DFT results

Task: estimate the HSE06 result for Re_Cr in hexagonal Cr2Rb3Cl9 [No. 194] (1-in-4 replacement) (remark: doubtful).
Answer: calculated widest band gap in the vicinity of the Fermi level 1.444 eV

Task: estimate the LDA result for trigonal ordered W0.5Mo0.5Se0.5Te1.5 [No. 156].
Answer: calculated widest band gap in the vicinity of the Fermi level 0.610 eV and calculated highest occupied to lowest unoccupied eigenvalue gap 0.610 eV